Calculated properties

tetragonal Pd2CaP2 (space group No. 123); r2SCAN-L; volume: 17 Å^3/atom
cubic HfS (space group No. 216); MACE-MPA-0 (machine-learned potential); volume: 23 Å^3/atom